Computed values

Task: estimate the r²SCAN+U result for the (110) surface plane of monoclinic VAlGa₂O₆ (C2/c) (outermost layer O, subsurface V).
Answer: shift of the outer O atoms toward the vacuum, relative to the slab midplane -0.03 Å

Q: What does r2SCAN give for the (0001) surface plane of hexagonal CrTiC₂ (P6₃/mmc) (outermost layer a half layer of Ti, subsurface C)?
A: The work function φ is 3.30 eV.

Task: estimate the r2SCAN result for the (010) surface of BaMoO3(SeO3) (P21/c) (ending in half a plane of O over O, Mo, half a plane of O and Se).
Answer: shift of the outer O atoms toward the vacuum, relative to the slab midplane 0.05 Å

Q: What does HSE06 give for a copper-on-germanium antisite (Cu_{Ge}) in trigonal Cu₂SrGeS₄ (P3₂21)?
A: The E(1-/0) - E_VBM is 0.41 eV, the E_CBM - E(1-/0) is 1.98 eV, the E(2-/1-) - E_VBM is 0.92 eV, the E_CBM - E(2-/1-) is 1.47 eV, the E(3-/2-) - E_VBM is 1.91 eV and the E_CBM - E(3-/2-) is 0.48 eV.

Task: estimate the HSE06 result for the (001) surface plane of monoclinic AlGa₂AsSe₃ (Cm) (outermost layer a half layer of Ga, subsurface Se, from the bulk band edges).
Answer: IP 5.57 eV

Q: What does PBE0 give for a nitrogen-on-boron antisite (N_{B}) in h-BN (P6₃/mmc) (remark: the host may rearrange around N_B(-1))?
A: The E(1-/0) - E_VBM is 5.60 eV.

Q: What does HSE06 give for the (101) surface plane of tetragonal ZnLaSbO (P4/nmm) (outermost layer Sb, subsurface ZnO, from the bulk band edges)?
A: The IP is 4.42 eV.

Q: What does r²SCAN+rVV10 give for monoclinic HgPb₂O₂I₂ (C2/m)?
A: The calculated smallest valence-to-conduction band separation at the same k-point is 2.27 eV and the calculated band gap with SOC is 1.77 eV.

Task: estimate the r²SCAN with HSE06 band edges result for substitutional lithium on the strontium site (Li_{Sr}) in pseudowollastonite-type SrSiO₃ (Wyckoff site 8f, x = 0.09, y = 0.24, z = 0.5, optimal growth conditions for forming this defect) (remark: further charges may be stable).
Answer: energy of defect formation with the Fermi level at the gap centre 0.91 eV

Task: estimate the HSE06 result for interstitial chlorine (Clᵢ) diffusion in fluorite-type CaF₂ (1- charge state) (remark: In r2SCAN a form with the displaced host atom further from the guest, or the host further rearranged, lies up to 0.5 eV below the lowest compact form; The lowest form's or the saddle's largest moves, in the smaller cell and then in HSE06, add up to over 0.8 Å, so HSE06's value is less sure).
Answer: E_mig for 3D diffusion 0.47 eV

Q: What does r²SCAN+rVV10 give for monoclinic ThTeSeI₂ (C2/m)?
A: The E_exfol is 12.9 meV Å⁻², the exfoliation energy is 70 meV/atom and the ionisation energy I of the free-standing layer is 5.97 eV.

Q: What does r²SCAN+U give for monoclinic Cr₂Sr₃O₈ (C2)?
A: The distance between the nearest chromium and oxygen atoms is 1.68 Å and the distance between the nearest strontium and oxygen atoms is 2.43 Å.